Computed values

Nb3Ni2 (I4/mmm, no. 139); r2SCAN+rVV10; formation enthalpy: -0.08 eV per atom
NaNi6Ge4 (P-6m2, no. 187); r2SCAN; spin polarization P of the electric current (P < 0 for minority spin): 0.00 %; smallest principal plasma frequency: 2.83 eV; max. eigenvalue of the ω_p tensor: 3.99 eV; resistivity scaling figure of merit ρ_0 × λ: 19.7 10⁻¹⁶ Ω m²; (ρλ)_min (best transport axis): 13.4 10⁻¹⁶ Ω m²; (ρλ)_max (worst axis): 25.8 10⁻¹⁶ Ω m²
Ba3As2P (P-62m, no. 189); r2SCAN+rVV10; calculated lowest direct bandgap: 0.72 eV
ordered Mg0.8Hg0.2Se (R3m, no. 160); r2SCAN with spin-orbit coupling; VBM spin splitting (r2SCAN): 0.000 meV; r²SCAN linear spin-splitting constant α_VBM: 0.00 eV Å; proportion of Rashba-type spin texture at the VB edge calculated with r²SCAN: 0.00 %; r2SCAN spin splitting at the conduction band minimum: 0.000 meV; r2SCAN k-linear spin-splitting coefficient at the CBM: 0.07 eV Å
Ga2SnO4 (Ama2, no. 40); r2SCAN; shear modulus of elasticity: 24 GPa; modulus of elasticity: 64 GPa
Au4ZnIn2Sn3 (P3m1); r2SCAN; cell volume per atom: 22.7 Å³ per atom
Zn2TeSe (I-42d); HSE06+D3; calculated band gap: 2.37 eV [measured: ZnSe0.5Te0.5 (alloy, F-43m): band gap 2.3 eV]
HfTaB3 (Cmcm); r2SCAN; K_0: 277 GPa
Zr3Hg (Pm-3n); r2SCAN; formation enthalpy: -0.22 eV per atom
Ti4GeSi7 (P-1); r2SCAN; cell volume per atom: 14.4 Å³ per atom
Hf2PtCu (P21/m, no. 11); r2SCAN; K_0: 163 GPa
NiCrO4 (Cmcm), neutral O vacancy; r2SCAN with the RPA's correction; RPA-corrected oxygen vacancy formation energy: 3.40 eV
In2SbTe3 (Immm, no. 71), (001) slab; RPBE; surface energy per unit area: 0.07 J m⁻²
CdTi3N2 (P63/mmc), (10-11) surface; LDA; surface energy per unit area: 2.12 J m⁻²
Y6Bi17MoO36 (P1, no. 1); r2SCAN (remark: the magnetic order is undecided); net magnetization: 0.05 μ_B/atom
Y2RhGa (P21/m, no. 11); r2SCAN; cell volume per atom: 22.5 Å³ per atom
ordered AgInSe0.5S1.5 (C2, no. 5); r2SCAN+rVV10; ρ_calc: 5.15 g/cm3; energy relative to competing phases: 5 meV/atom; E_coh: 3.47 eV per atom
Sr4Zr4O11 (Pm, no. 6), neutral O vacancy; r2SCAN; vacancy-induced change in total magnetic moment: 0.00 Bohr magnetons
PrPt2Zn4 (P42/mnm, no. 136), neutral Zn vacancy, Zn-rich; r2SCAN; formation energy: 1.36 eV
CaTa2Ru3 (P-3m1, no. 164); r2SCAN; net magnetization: 0.00 μ_B/atom
Hf2CuGe4 (Cmcm), (010) surface; r2SCAN; E_vac − E_F: 4.29 eV
RbCeTe2 (R-3m, no. 166); PBEsol; mean specific surface energy of the Wulff polyhedron: 0.297 J m⁻²; proportion of the equilibrium particle surface occupied by the dominant facet type: 85 %; Wulff shape flatness: 1.03; elongation of the equilibrium morphology: 1; degree of sphericity of the equilibrium crystal habit: 0.84; E_form (5 nm NP): -1.159 eV per atom
CdS2O7 (P21/c, no. 14); r2SCAN; ρ_calc: 3.42 g/cm3; energy relative to competing phases: -48 meV/atom; E_coh: 4.10 eV per atom
RbCuSe4 (P212121, no. 19); r2SCAN; shear modulus of elasticity: 11 GPa; modulus of elasticity: 26 GPa
Sr5W3O14 (Aea2, no. 41); r2SCAN; net magnetization: 0.00 μ_B/atom
V4Al5 (Fmmm, no. 69); r2SCAN; net magnetization: 0.00 μ_B/atom
LiCuInGaTe4 (I-4); r2SCAN+rVV10; ρ_calc: 5.38 g/cm3; energy relative to competing phases: 11 meV/atom; E_coh: 3.20 eV per atom
SrPd2In (P63/mmc, no. 194), (10-13) slab; r2SCAN; E_vac − E_F: 3.47 eV
OsSi (Pm-3m); LDA; ρ_calc: 14.57 g/cm3; energy relative to competing phases: 13 meV/atom; N(E_F): 0.14 per eV per atom [measured: density 13.98 g/cm³ (CsCl type)]
SrLaPt8B2 (P6/mmm), (11-22) surface; r2SCAN; surface energy per unit area: 1.58 J m⁻²
ordered Mg0.25Hg0.25Cd0.5S (I-42m, no. 121); HSE06+D3; net magnetization: 0.00 μ_B/atom
ordered Mg0.25Hg0.25Zn0.5S (I-42m, no. 121); r2SCAN+rVV10; shear modulus of elasticity: 24 GPa; modulus of elasticity: 65 GPa